{"compound": "MgTl2SnS4", "space_group": "I-42m, no. 121", "system": "bismuth substitutional on tin (Bi_Sn), sublattice concentration 1/4", "method": "PBEsol", "remark": "doubtful", "calculated maximum bandgap in the neighbourhood of the Fermi energy [eV]": 0.537}
{"compound": "AlB2P2As", "space_group": "I-4m2, no. 119", "method": "PET-OMAD-S+D3(BJ) (machine-learned potential)", "formation energy per atom [eV per atom]": -0.17}
{"compound": "BiSe2", "space_group": "C2/m, no. 12", "system": "two-dimensional crystal, layer count 2", "method": "HSE06+D3", "valence band maximum below the vacuum level [eV]": 5.30}
{"compound": "CdZn4S2Te3", "space_group": "R3m", "method": "Stillinger-Weber (force field)", "average volume per atom [Å3/atom]": 25.9}
{"compound": "Y4SeS2 (10-11) surface", "space_group": "R-3m, no. 166", "system": "film 6.6 angstroms in thickness", "method": "HSE06", "remark": "doubtful: it includes the strain energy of another functional's geometry", "surface energy σ [J m-2]": 1.08}
{"compound": "InGaS2", "space_group": "I4/mcm", "system": "Si substituting for Ga, 1 in 8", "method": "r2SCAN", "lattice parameter along the a axis [Å]": 7.994, "c-axis lattice parameter [Å]": 5.930, "mean dopant-site bond length (CN = 4) [Å]": 2.144, "volume change per atom [%]": 3.031}
{"compound": "CoPt3", "space_group": "Pm-3m", "system": "Au substituting for Pt, 1 in 24", "method": "r2SCAN+rVV10", "DOS within ~0.4 eV of E_F [states/eV per atom]": 0.772, "DOS spin polarization near E_F [%]": -18.27, "maximum local spin moment [μB]": 2.280}
{"compound": "ZrSnO4 (001) surface", "space_group": "C2/c, no. 15", "system": "film 7.6 angstroms in thickness", "method": "HSE06", "calculated smallest valence-to-conduction band gap at the same k-point [eV]": 4.167}
{"compound": "Pd7CuP2", "space_group": "I4/mmm", "system": "(100) surface, 3.9 Å film", "method": "LDA", "remark": "doubtful: it includes the strain energy of another functional's geometry", "surface energy σ [J m-2]": 1.70}
{"compound": "Ca5Au4Ge", "space_group": "P4/mmm, no. 123", "method": "PBEsol", "bulk elastic modulus [GPa]": 56}
{"compound": "Pt6Ga8Ge", "space_group": "R-3, no. 148", "system": "nickel substitutional on platinum (Ni_Pt), sublattice concentration 1/12", "method": "HSE06", "ΔE_sub [eV]": 0.84}
{"compound": "CdZn3S2Se2", "space_group": "R3m, no. 160", "system": "neutral missing cadmium atom (v_Cd), periodic cell with 32 atoms", "method": "DSH", "remark": "doubtful: the moment doesn't fit the electron count, so bands are partly filled on this k-mesh", "calculated maximum bandgap in the neighbourhood of the Fermi energy [eV]": 2.129, "calculated electronic gap between occupied and empty levels [eV]": 0.000, "total spin magnetic moment of the cell [μB]": 0.749, "maximum local spin moment [μB]": 0.272}